Calculated properties

Crystal & Space group & Functional & Remark & ΔEf [eV/atom] & measured \\
\hline
wurtzite ZnO & P63mc & PBE & - & -1.4 & formation enthalpy = -348.28 kJ/mol (298.15 K) \\
LiSbSe2 & No. 166 & WC & - & -0.7 & - \\
GeBi2SeTe3 & Imm2 & AM05 & doubtful: it includes the strain energy of another functional's geometry & -0.1 & - \\
ZnCd2F2Br4 & No. 47 & LDA & - & -1.3 & - \\
Ti5MoC6 & No. 12 & PBE & - & -0.8 & - \\
IrCoAl2 & No. 123 & vdW-DF & doubtful: it includes the strain energy of another functional's geometry & -0.7 & - \\
YScAlN3 & P3m1 & LDA & - & -1.9 & - \\
Ta3Nb2C5 & No. 12 & PBEsol & - & -0.7 & - \\
TaW3CN3 & No. 156 & PBE & - & -0.5 & - \\
Cs2Ag8Te3Se3 & No. 25 & PBEsol & - & -0.3 & - \\
HfGeSiN4 & Pm & MACE-MPA-0 (machine-learned potential) & - & -0.8 & - \\
NbTi3Si2Ge2 & No. 6 & PET-MAD-S 1.6 (machine-learned potential) & - & -0.5 & - \\
CsInCl4 & R-3m & SevenNet-l3i5 (machine-learned potential) & - & -1.3 & - \\
Cs2PbF6 & No. 225 & PET-MAD-S 1.6 (machine-learned potential) & - & -2.7 & - \\
Pb2SnS2Te & No. 44 & AM05 & - & -0.4 & - \\
Zr2NO & R-3m & revTPSS & doubtful: it includes the strain energy of another functional's geometry & -2.2 & - \\
InGaZnO4 & R3m & SevenNet-l3i5 (machine-learned potential) & - & -1.6 & - \\
Sr3SiS & No. 156 & MACE-MPA-0 (machine-learned potential) & - & -0.8 & - \\
Y4AsO4Cl & C2/m & PBE & - & -3.0 & - \\
Ga2Sb2SeSTe4 & No. 44 & PBE & doubtful: it includes the strain energy of another functional's geometry & -0.1 & - \\
K5AgSe3 & No. 189 & PBEsol & - & -0.8 & - \\
HfZr6CN6 & No. 8 & PBE & doubtful: it includes the strain energy of another functional's geometry & -1.7 & - \\
Mo2SSe3 & P-6m2 & PBE & doubtful: it includes the strain energy of another functional's geometry & -0.7 & - \\
Cd2AsBr & No. 156 & optB88-vdW & - & -0.4 & - \\
BiVSe4 & No. 65 & revPBE & doubtful: it includes the strain energy of another functional's geometry & -0.2 & - \\
WSbO5 & No. 62 & PBE & doubtful: it includes the strain energy of another functional's geometry & -1.5 & - \\
K2TlBiCl6 & No. 225 & PBEsol & - & -1.3 & - \\
Ta2Nb4AsP5 & No. 44 & vdW-DF-cx & doubtful: it includes the strain energy of another functional's geometry & -1.0 & - \\
MnTiO2Br2 & No. 25 & rev-vdW-DF2 & - & -2.0 & - \\
NaBiO2 & No. 166 & r2SCAN & - & -1.4 & - \\
Si5C7 & No. 8 & r2SCAN & - & 0.4 & - \\
RuNi3GeSi3 & No. 6 & PBE & doubtful: it includes the strain energy of another functional's geometry & -0.4 & - \\